First-principles data

We ran DFT-r2SCAN on AgBiMg2 (P4/mmm) and found that its resistivity times mean free path along worst axis is 12.2 ×10⁻¹⁶ Ω m².
When Sr8PdGa2 (C2/m) is calculated with DFT-r2SCAN, the resistivity times mean free path along worst axis is 54.5 ×10⁻¹⁶ Ω m² and the spin polarisation of current is -7 %.
When Hg5In4Cl4 (C2/m) is calculated with r²SCAN+rVV10, the resistivity times mean free path along worst axis is 191 ×10⁻¹⁶ Ω m².
When GaNbPd2 (P4/mmm) is calculated with DFT-r2SCAN, the resistivity times mean free path along worst axis is 11.7 ×10⁻¹⁶ Ω m².
When IrPd2Zn8 (Immm) is calculated with DFT-r2SCAN, the resistivity times mean free path along worst axis is 17.4 ×10⁻¹⁶ Ω m².
We ran DFT-r2SCAN on Y2Ir3Ge (R-3m) and found that its resistivity times mean free path along worst axis is 17.3 ×10⁻¹⁶ Ω m².
When Co3Si7Sr (R-3c) is calculated with DFT-r2SCAN, the resistivity times mean free path along worst axis is 51.7 ×10⁻¹⁶ Ω m².
We ran DFT-r2SCAN on La2ScZn (Imm2) and found that its resistivity times mean free path along worst axis is 32.1 ×10⁻¹⁶ Ω m².
When LaMgPt2Si2 (P-3m1) is calculated with DFT-r2SCAN, the resistivity times mean free path along worst axis is 23.0 ×10⁻¹⁶ Ω m².
When NiSi2Tb3 (Pnma) is calculated with DFT-r2SCAN, the resistivity times mean free path along worst axis is 83.7 ×10⁻¹⁶ Ω m² and the spin polarisation of current is 8 %.
We ran DFT-r2SCAN on PuRu3B2 (P6/mmm) and found that its resistivity times mean free path along worst axis is 16.4 ×10⁻¹⁶ Ω m² and its spin polarisation of current is -26 %.
We ran DFT-r2SCAN on Mg7In6 (R-3m) and found that its resistivity times mean free path along worst axis is 12.1 ×10⁻¹⁶ Ω m².